Calculated properties

GGA-PBEsol gives Cd substituting for Ag in AgCu4Al3 (space group Pmma) (1 in 4) an energy of substitution of 0.4 eV.
HSE06 hybrid DFT gives a hafnium-on-lanthanum substitution in Al1 La1 Pd4 (space group Cmmm, no. 65) (1 in 6) an energy of substitution of 2.0 eV.
r2SCAN+SOC gives Nb substituting for Mo in TaMoAs2 (space group P-3m1) (1 in 9) (remark: doubtful: it includes the strain energy of another functional's geometry) an energy of substitution of -1.1 eV.
MS-B86bl predicts that Rh substituting for Ti in L12 TiIr3 (space group Pm-3m) (1 in 8) has an energy of substitution of 3.3 eV.
HSE06 hybrid DFT predicts that an indium-on-mercury substitution in Hg2 Mg1 S1 Se2 (space group Cmc2_1, no. 36) (1 in 12) (remark: doubtful: it includes the strain energy of another functional's geometry) has an energy of substitution of -0.1 eV.
OFR2 gives a lead-on-platinum substitution in L12 FePt3 (space group Pm-3m, no. 221) (1 in 24) (remark: not the ground state; doubtful: it includes the strain energy of another functional's geometry) an energy of substitution of 1.2 eV.
r2SCAN meta-GGA predicts that Si substituting for In (site 2 of 2) in In3Al2As5 (space group I-4m2) (1 in 9) has an energy of substitution of 1.7 eV.
r2SCAN+SOC gives a cadmium-on-gallium substitution in Ga4 Mg2 Zn3 (space group Fmmm, no. 69) (1 in 16) (remark: doubtful: it includes the strain energy of another functional's geometry) an energy of substitution of 0.0 eV.
r2SCAN meta-GGA gives In substituting for Ge in Fe3Ge (space group Pm-3m) (1 in 8) (remark: doubtful: it includes the strain energy of another functional's geometry) an energy of substitution of 0.9 eV.
r2SCAN+SOC predicts that an arsenic-on-tin substitution (site 2 of 4) in La3 Ru2 Sn7 (space group P2/m, no. 10) (1 in 14) (remark: doubtful: it includes the strain energy of another functional's geometry) has an energy of substitution of -0.5 eV.
GGA-PBEsol predicts that a cadmium-on-gallium substitution (site 1 of 5) in As4 Ga5 In1 P2 (space group Pmm2, no. 25) (1 in 10) has an energy of substitution of 1.2 eV.
GGA-PBEsol predicts that a mercury-on-aluminum substitution (site 5 of 5) in Al5 Co1 Ni3 Pt1 (space group P4mm, no. 99) (1 in 20) has an energy of substitution of 1.9 eV.